Computed values

| crystal | symmetry | case | method | remark | result |
|---|---|---|---|---|---|
| Hg4Zn3Se2Te5 | R3m, No. 160 | +2.4% isotropic strain within the (11-20) plane | LDA | - | computed band gap 0.0 eV |
| Ca3Ag2Al | P4/mmm, No. 123 | - | PBEsol | - | bulk modulus 42 GPa |
| ScRhCu2 | P4/mmm, No. 123 | - | HSE06 | - | energy of formation -0.6 eV per atom |
| BaRhGa | P4/nmm, No. 129 | - | MACE-MPA-0 (machine-learned potential) | doubtful: it relaxed to a cell whose proportions differ from the given one's by over 8%; without LO-TO splitting | top optical phonon 209 cm⁻¹ |